DFT results

Within PBEsol ΔSCF on r2SCAN+rVV10 geometries, a Zn atom (in C2H5Zn; bonded to C, and to 2 O of the surface) of the adsorbed product of the step O-H* + ZnEt2 → O-ZnEt* + C2H6 on amorphous Al₂O₃ surface with OH at an areal density of 7.2 nm⁻² (adsorption density 0.90 nm⁻²) (remark: its lab check passed, but had no case like this; one small patch, and a learned potential made the glass; the surface is metastable, as it has a lower form; its calibration, in a metal, may not carry over; the product may have lower forms) is found to have a Zn 2p3/2 binding energy (referenced to the vacuum level of the adsorbate-free surface, calibrated to one measured line) of 1027.57 eV.

Within PBEsol ΔSCF on r2SCAN+rVV10 geometries, a Zn atom (bonded to 4 O of the surface) of the adsorbed product of the step O-H* + O-ZnEt* → (O)2Zn* + C2H6 (earlier: ZnEt2 binds at O-H and loses Et as C2H6) on hydroxylated β-Ga₂O₃(010) surface with 5.8 terminal and 5.8 bridging OH groups per nm² (adsorption density 0.73 nm⁻²) (remark: its lab check passed, but had no case like this; its calibration, in a metal, may not carry over; the product may have lower forms) is found to have a Zn 2p3/2 binding energy (referenced to the vacuum level of the adsorbate-free surface, calibrated to one measured line) of 1026.90 eV.